Relaxed structures from a DFT study of the aqueous oxidation of the Si-Si bond of SiH2-SiH2 in the ring SiH2(SiH2)4 (a cluster model of amorphous silicon) by peracetic acid; 3 further explicit waters

They can include metastable forms and fragments. Learned potentials proposed many of the starting structures.

The reactants' complex (2 C, 20 H, 6 O and 5 Si atoms, singlet), relaxed in B3LYP-D4 in a continuum of water:
33
pbc="F F F"
Si 2.362 0.087 1.524
Si 2.257 1.963 0.1
Si 0.278 3.143 0.608
Si -0.826 1.99 2.343
Si 0.337 -0.027 2.726
O -0.416 0.101 -0.371
O -0.429 0.499 -1.743
C 0.285 -0.326 -2.538
C 0.346 0.217 -3.932
O 0.817 -1.345 -2.147
O -2.333 -3.239 0.575
O 0.313 -3.205 -0.105
O -2.853 -0.659 0.002
H 3.501 0.242 2.473
H 2.594 -1.165 0.753
H 2.278 1.547 -1.327
H 3.445 2.835 0.322
H 0.613 4.527 1.052
H -0.595 3.267 -0.59
H -2.247 1.722 1.989
H -0.826 2.816 3.584
H -0.475 -1.185 2.267
H 0.596 -0.213 4.181
H -1.387 -0.181 -0.229
H -0.42 0.983 -4.108
H 1.342 0.667 -4.071
H 0.238 -0.614 -4.643
H -1.375 -3.271 0.32
H -2.773 -3.879 -0.004
H 0.475 -2.466 -0.73
H 0.836 -2.983 0.681
H -2.752 -1.62 0.241
H -3.203 -0.227 0.797

The products' complex (2 C, 20 H, 6 O and 5 Si atoms, singlet), relaxed in B3LYP-D4 in a continuum of water:
33
pbc="F F F"
Si 3.119 1.455 1.332
Si 1.745 2.514 -0.253
Si -0.445 2.5 0.609
Si -0.176 0.002 2.477
Si 2.061 -0.538 1.987
O -0.784 1.024 1.306
O 0.216 -0.824 -1.401
C -0.305 -0.313 -2.392
C 0.445 -0.009 -3.656
O -1.578 0.026 -2.434
O -3.1 -2.771 0.58
O -2.881 -0.172 -0.212
O -0.484 -3.154 -0.068
H 3.218 2.341 2.525
H 4.493 1.216 0.812
H 1.803 1.792 -1.55
H 2.169 3.924 -0.48
H -1.479 2.715 -0.432
H -0.583 3.556 1.647
H -1.073 -1.177 2.509
H -0.248 0.695 3.791
H 2.126 -1.539 0.89
H 2.703 -1.123 3.197
H 0.125 -3.243 0.68
H 1.488 -0.336 -3.573
H -0.044 -0.513 -4.503
H 0.406 1.074 -3.85
H -2.061 -0.127 -1.543
H -2.145 -2.986 0.423
H -3.006 -1.103 0.105
H -2.254 0.232 0.421
H -3.221 -2.842 1.539
H -0.249 -2.295 -0.485

An intermediate (2 C, 20 H, 6 O and 5 Si atoms, singlet), relaxed in B3LYP-D4 in a continuum of water:
33
pbc="F F F"
Si 4.194 2.154 -0.064
Si 2.625 2.476 1.664
Si 0.813 0.889 1.178
Si 0.638 1.7 -1.039
Si 2.818 1.638 -1.919
O -0.635 -0.405 0.586
O -1.002 -1.289 1.674
C -2.31 -1.526 1.758
C -2.634 -2.42 2.919
O -3.143 -1.074 0.984
O 0.086 -2.056 -1.323
O -3.187 -0.044 -1.531
O -1.769 -1.605 -2.899
H 5.071 0.978 0.212
H 5.097 3.301 -0.372
H 3.313 2.308 2.986
H 2.254 3.928 1.605
H 1.67 -0.297 1.466
H -0.115 1.31 2.265
H 0.255 3.139 -0.928
H -0.356 1.058 -1.943
H 2.987 2.599 -3.047
H 3.115 0.277 -2.452
H -2.281 -2.407 -3.099
H -3.313 -1.876 3.594
H -1.735 -2.729 3.466
H -3.168 -3.304 2.54
H 0.087 -2.959 -0.968
H -0.157 -1.451 -0.551
H -2.797 0.843 -1.577
H -3.074 -0.336 -0.591
H -0.959 -1.869 -2.242
H -2.388 -0.951 -2.354
